| Crystal | Space group | Functional | Result |
|---|---|---|---|
| SrCaPt₂Cd | Imm2 | r2SCAN meta-GGA | E_form -0.84 eV per atom |
| Mo₂Ru₃Ni | P3m1 | PET-OMat-S (machine-learned potential) | lowest zone-center optical phonon frequency (negative if imaginary) 66.31 cm⁻¹ |